Computed values

Q: What does r²SCAN+rVV10 give for the reaction C5H7O2* + H2O → Hacac + OH* at a full inhibitor layer of acetylacetone (enol) (bound by Hacac + OH* → C5H7O2* + H2O; 3.6 per nm²) on a-Al₂O₃ with a surface OH coverage of 7.2 per nm² (simulation cell cross-section 1.11 nm²) (remark: one patch of a glass that a learned potential made; the slab has a lower form)?
A: The length of the new O-Al bond in the product is 1.87 Å.